Simulation summary

| Crystal | Case | Theory | Result |
|---|---|---|---|
| second transition state in the aqueous cleavage of the Si-Si bond of Si(OH)F-Si on an edge of a ten-atom cage cut from silicon and capped with H, as on a (100) face (a cluster model of silicon) by OH⁻ | 3 further explicit waters, etchant at 1 mol/L, associative path; at this point: Si-Si breaks | ωB97M-V/SMD//B3LYP-D4 | Wiberg index of the scissile Si–Si bond to the leaving group 0.32; IAO charge on the central Si atom 1.49 e; IAO charge on the leaving Si -0.35 e |
| the first intermediate in the aqueous cleavage of the Si-Si bond of SiH2(OH)-SiH2PH2 (a cluster model of phosphorus-doped silicon) by OH⁻ | 3 further explicit waters, etchant at 1 mol/L, associative path; at this point: adduct | ωB97M-V/SMD//B3LYP-D4 | Wiberg index of the scissile Si–Si bond to the leaving group 0.89; IAO charge on the central Si atom 0.90 e; IAO charge on the leaving Si 0.27 e |
| first transition state in the aqueous cleavage of the Si-Si bond of Si(OH)3-SiH3 (a cluster model of silicon) by OH⁻ | 6 further explicit waters, etchant at 1 mol/L, associative path; at this point: Si-O forms and H transfer | ωB97M-V/SMD//B3LYP-D4 | Wiberg index of the scissile Si–Si bond to the leaving group 0.90; IAO charge on the central Si atom 1.50 e; IAO charge on the leaving Si 0.30 e; Wiberg index of the developing Si···O bond 0.20 |
| first transition state in the aqueous cleavage of the Si-Si bond of SiH-Si at a corner of a ten-atom cage cut from silicon and capped with H, as on a (111) face (a cluster model of silicon) by HF2⁻ | 3 further explicit waters, etchant at 1 mol/L, associative path; at this point: Si-F forms and 2 H transfers | ωB97M-V/SMD//B3LYP-D4 | Wiberg index of the scissile Si–Si bond to the leaving group 0.98; IAO charge on the central Si atom 0.26 e; IAO charge on the leaving Si 0.23 e; Wiberg index of the developing Si···F bond 0.16 |